Crystal, Space group, Functional, Remark, Total magnetic moment per atom [μ_B/atom]
NaLi2PtH3, P4/mmm, r2SCAN, -, 0.00
tetragonal BeP2O4F4, I-42d, r2SCAN, -, 0.00
hexagonal TaNb2GaC2, P63/mmc, r2SCAN, -, 0.00
β-ZrNCl, -, HSE06+D3, -, 0.00
trigonal Pb2(BO3)(IO3), P3, r2SCAN+rVV10, -, 0.00
CsHS, P4/nmm, r2SCAN+rVV10, -, 0.00
trigonal PbSO4, P3221, r2SCAN, -, 0.00
tetragonal YNb2Rh2, I4/mmm, PBEsol, -, 0.00
HoPd2Ge2, P4/nmm, r2SCAN, 4f moments left out, 0.00
tetragonal Mg4GeS5, I4, r2SCAN, -, 0.00
NiAs-type CoSb, -, PBEsol, -, 0.00
CsCaICl2, Cmcm, r2SCAN+rVV10, -, 0.00
rhombohedral Pb3I2Cl4, R-3m, r2SCAN+rVV10, -, 0.00
orthorhombic KI, Cmcm, r2SCAN+rVV10, -, 0.00
PbNb2CF2, P-3m1, r2SCAN+rVV10, -, 0.00
trigonal Sn5Sb4Te3, P3m1, r2SCAN+rVV10, -, 0.00
tetragonal Lu2TcAg, P4/mmm, r2SCAN, -, 0.00
trigonal Li3MoF6, P-3c1, r2SCAN+U, the magnetic order is undecided, 0.00
orthorhombic Rb2HgTe2, Cmc21, r2SCAN+rVV10, -, 0.00
tetragonal CeRu2P2, I4/mmm, r2SCAN, the magnetic order is undecided, 0.13
tetragonal ordered RbTa0.5Nb0.5N2, I-4, r2SCAN+rVV10, -, 0.00
rhombohedral InGeTe3, R-3, rev-vdW-DF2, -, 0.00
hexagonal MgWP2, P-6m2, r2SCAN+rVV10, -, 0.00
Lu3Zr2Bi3, P63/mcm, PBE, -, 0.00